First-principles data

reaction of adsorbed RuCl2(CO)3 with adsorbed Si to give adsorbed RuCl(CO)3 and adsorbed SiCl on Ru(0001) pre-covered with 12.6 Si atoms per nm², 1.59 nm² surface supercell; optB88-vdW//rev-vdW-DF2 (remark: the same calculation in rev-vdW-DF2 missed its lab check on clean surfaces' barriers; the layer has a lower arrangement that the search missed; the barrier may be far too high, as the path may not begin at the reactant's lowest pose; the search may have missed a lower arrangement of the layer; the clean surface's cell may differ in width; the clean surface's value is doubtful); ΔΔE_TS (covered − clean, each vs. gas phase): 2.31 eV